Simulation summary

[SCAN] InAlPAs in Pmn21: formation energy = -0.49 eV/atom
[r2SCAN] Co2FeNi6 in C2/m: V/N = 10.7 Å³ per atom
[OFR2] tetragonal Ti-Pd compound TiPd in No. 129, lattice parameters set to TiAg values: near-Fermi-level density of states (DOS, window half-width ≈ 0.2 eV) = 0.947 states/eV per atom, average vF = 2.645 10⁵ m/s
[PBEsol] tetragonal Rh-Pd compound RhPd8 in No. 139, +2.25% equibiaxial strain in (001): near-Fermi-level density of states (DOS, window half-width ≈ 0.2 eV) = 2.149 states/eV per atom, strain energy = 6.974 meV atom⁻¹, half-trace of the in-plane stress tensor (compression negative) = 3.305 GPa